formula & symmetry & system & functional & remark & result \\
\hline
amorphous Ga-Zn mixed oxide with a molar Ga-to-Zn ratio of 1:2 & - & Zn atom (bonded to 4 O; 2.66 Å from the defect) at interstitial H (charge +1; as a hydroxyl; nearest metals Zn at 2.4 Å, Ga at 2.4 Å, Zn at 2.5 Å, Zn at 2.7 Å and Ga at 2.9 Å) & r2SCAN & not checked against measurements; a learned potential made the glass; without the cell's charged background, about 0.2 eV higher per unit of positive charge; with the core hole its sign may differ & ΔE_B(Zn 1s, initial state) with respect to the pristine-film Zn average 0.32 eV; initial-state Zn 1s core-level binding energy shift relative to the same atom in the defect-free structure -0.15 eV \\
zinc-blende Si0.5Ge0.5 & - & cadmium substitutional on silicon, an ordered alloy, charge 0, spin 1, about C3v symmetry, nucleus: Ge with 3 Si at 2.37 Å and 1 Cd at 2.50 Å, 4.21 Å from the atom with the most spin & PBEsol on HSE06 geometries & the ground state is unsure; probably depends on the cell's size & spin density integrated over the atom's Voronoi cell 0.016 electrons \\
a single Hf adatom on Ir(111) & - & - & r2SCAN+rVV10 & this method missed its lab check on metal adatoms & adsorption energy referenced to the isolated gas-phase atom (negative if bound) -8.146 eV \\
short-circuited Ru(0001)/ZrO2(100)/Ru(0001) capacitor with a tetragonal (P42/nmc) film & - & 8 cation planes thick, clamped to the polar phase's lattice, pseudocubic indices, fourfold axis in the plane along the polar phase's long axis, hcp Ru strained to fit the film, abrupt single-domain model, at the wider of its two interfaces & r2SCAN+rVV10 & not checked against measurements; the electrode is strained by up to 5.5%; the film's middle turned polar; the film reconstructed here & d(outermost film cations–first electrode plane) 2.95 Å; Δz_buckling (first electrode layer) 0.24 Å; areal charge density σ of the nearer electrode half from Bader analysis 0.52 e/nm²; mean QTAIM charge of the outermost O atoms in the film -1.21 e; maximum O–cation rumpling at the film's termination (positive for O outward) 1.11 Å \\
unsupported (10-10) nanosheet of 6 cation layers taken from the wurtzite polymorph of GaN (P6_3mc) & - & dopants in the surface cation layer: 1 In for Ga in a bare 2×1 cell of 33 Å² & r2SCAN+rVV10 & not checked against measurements & dopant-induced mean bond-vector change of cation layer 1 (layers counted from the face near the dopants) 0.15 Å; dopant-induced mean bond-vector change of cation layer 2 (layers counted from the face near the dopants) 0.02 Å; dopant-induced mean bond-vector change of cation layer 3 (layers counted from the face near the dopants) 0.00 Å; dopant-induced mean bond-vector change of cation layer 4 (layers counted from the face near the dopants) 0.00 Å; dopant-induced mean bond-vector change of cation layer 5 (layers counted from the face near the dopants) 0.00 Å; dopant-induced mean bond-vector change of cation layer 6 (layers counted from the face near the dopants) 0.00 Å \\
AlAs & F-43m & Mn on Al's site at the Al core of the perfect 60° dislocation, Burgers vector 1/2⟨110⟩, line along ⟨110⟩, glide plane (111), core structure: glide set, with a 5/7 ring and a single period, one defect per 16.1 Å of line & HSE06 on r2SCAN geometries & not checked against measurements; includes the potential of a charged line, which depends on the cell & core-site defect level (0/-1) above bulk E_v 1.02 eV \\
diamond (carbon) & - & substitutional nitrogen paired with substitutional germanium, charge -1, Cs symmetry, atom: the defect's N, with 2 C and 1 Ge as neighbours & r2SCAN & - & highest single-atom vibrational wavenumber with all other atoms frozen 1151 1/cm; Einstein wavenumber along the intermediate principal axis (all other atoms fixed) 1091 1/cm; lowest vibrational wavenumber from the single-atom partial Hessian (all other atoms frozen) 594 1/cm \\
amorphous In-Ga-Zn oxide (In:Ga:Zn = 1:4:1) & - & Ga atom (bonded to 4 O; 3.25 Å from the defect) at an O vacancy holding one H (charge -1; as H on metal; the missing O was bonded to 1 In and 2 Ga; nearest metals In at 1.7 Å, Ga at 1.9 Å, Ga at 1.9 Å, Ga at 3.2 Å and Ga at 3.6 Å) & HSE06 on r2SCAN geometries & such values missed their lab check; a learned potential made the glass; metals trap two of the electrons, and in HSE06 such forms are almost never as stable as charge +1 & ⁷¹Ga C_Q 12.3 MHz \\